Computed values

| crystal | space group | case | method | remark | result |
|---|---|---|---|---|---|
| Al$_{2}$Ge$_{2}$O$_{7}$ | C2/m | - | DFT (r2SCAN) | - | mean electron mass 0.36 m_e |
| Ru$_{2}$CoAl$_{3}$ | P$\bar{3}$m1 | - | AM05 | - | density of states within about 0.2 eV of the Fermi level 0.736 states/eV per atom |
| MnFePdGa | F$\bar{4}$3m | - | DFT (r2SCAN) | - | net moment 1.53 μB/atom |
| FeAs2O | Pmc21 | -2.4% uniaxial strain along [100] | SOGGA | - | largest spin moment on one atom 3.077 μB |
| Sr$_{2}$Cr$_{3}$As$_{2}$O$_{2}$ | I$\bar{4}$m2 | - | r²SCAN+rVV10 | - | net moment 0.35 μB/atom |
| In4GaN4Sb | R3m | - | hybrid DFT (HSE06) | doubtful | density of states within about 0.2 eV of the Fermi level 0.089 states/eV per atom |
| Ga$_{3}$NAs$_{2}$ | P3m1 | at 3 GPa | DFT-PBEsol | - | volume 18.1 Å³/atom |
| strontium orthogermanate | Ama2 | -3% biaxial strain in the (010) plane | r²SCAN+D3(BJ) | - | calculated smallest direct gap 3.891 eV |